the gas-phase dissociative ionization e⁻ + MoI2 → MoI⁺ + I + 2 e⁻; PBE0-D3(BJ)//ωB97X-D3(BJ) (remark: not checked against measurements; includes a large, rough spin-orbit shift); thermochemical threshold at 0 K: 10.41 eV
electron-induced heterolytic cleavage CoOI2 → CoOI⁺ + I⁻ with isomerization of the cation in the gas phase; PBE0-D3(BJ)//ωB97X-D3(BJ) (remark: not checked against measurements; a ground state's spin is unsure; an electronic state is unsure); thermochemical threshold at 0 K: 7.25 eV
dissociative (e,2e) ionization of gas-phase Ge(OH)2 to OH⁺ and neutral Ge(OH); PBE0-D3(BJ)//ωB97X-D3(BJ) (remark: not checked against measurements); thermochemical threshold at 0 K: 17.36 eV
the gas-phase dissociative ionization e⁻ + MnH(CO)5 → Mn(CO)5⁺ + H + 2 e⁻; PBE0-D3(BJ)//ωB97X-D3(BJ) (remark: not checked against measurements); thermochemical threshold at 0 K: 10.25 eV
the gas-phase dissociative ionization e⁻ + TiCl2(NEtMe) → TiCl(NEtMe)⁺ + Cl + 2 e⁻; r²SCAN-D4//ωB97X-D3(BJ) (remark: not checked against measurements); thermochemical threshold at 0 K: 11.20 eV
reaction RuOCl4(g) + e⁻ → RuOCl3(g) + Cl⁻(g); PBE0-D3(BJ)//ωB97X-D3(BJ) (remark: not checked against measurements); thermochemical threshold at 0 K: -2.01 eV
gas-phase electron collision with CF3CF=CHF that yields a singly charged atomic fluorine cation, neutral CF3CCHF and 2 free electrons, parent molecule: (Z)-1,2,3,3,3-pentafluoropropene; ωB97M-V//ωB97X-D3(BJ); thermochemical threshold at 0 K: 22.70 eV
the gas-phase dissociative ionization e⁻ + GeH2FCl → GeH2F⁺ + Cl + 2 e⁻; ωB97M-V//ωB97X-D3(BJ) (remark: not checked against measurements); thermochemical threshold at 0 K: 12.39 eV
Mg(NCO)⁺ formation from gas-phase MgCl(NCO) (e⁻ + MgCl(NCO) → Mg(NCO)⁺ + Cl + 2e⁻); B2GP-PLYP-D3(BJ)//ωB97X-D3(BJ) (remark: not checked against measurements); thermochemical threshold at 0 K: 12.50 eV
the gas-phase ion-pair formation e⁻ + PEt3 → PEt2⁻ + C2H5⁺ + e⁻; B2GP-PLYP-D3(BJ)//ωB97X-D3(BJ) (remark: not checked against measurements); thermochemical threshold at 0 K: 10.32 eV
dissociative electron attachment to gas-phase FeOBr yielding FeO⁻ + Br; ωB97M-V//ωB97X-D3(BJ) (remark: not checked against measurements; unsure, as CCSD(T) disagrees; spin-contaminated); thermochemical threshold at 0 K: 1.72 eV
gas-phase electron-impact dissociative ionization SnF3(OH) + e⁻ → F⁺ + SnF2(OH) + 2e⁻; B2GP-PLYP-D3(BJ)//ωB97X-D3(BJ) (remark: not checked against measurements); thermochemical threshold at 0 K: 21.95 eV